DFT results

crystal, system, theory, remark, ZPE(adsorbed state before reaction) − ZPE(separated reactants) [eV]
"Ge(001)-(2×1):Cl surface, apart from the reacting sites", "reaction SnCl2(g) → SnCl2* (addition to dangling bonds; the Sn atom bridges the two sites) at the two atoms of one dimer (bare Ge and bare Ge), 2.56 nm² surface cell", r²SCAN+rVV10, one of the step's bonds has already formed, 0.03
α-cristobalite SiO2(101) with 4.9 Q3 silanols (single Si-OH) per nm², "reaction O-WCl4* + N2H4 → O-WCl3(NHNH2)* + HCl (co-reactant's ligand exchange; following O-H* + WCl5 → O-WCl4* + HCl; the grafted W is bonded to one O and one OH of the surface), 1.63 nm² surface cell", r²SCAN+rVV10, -, 0.09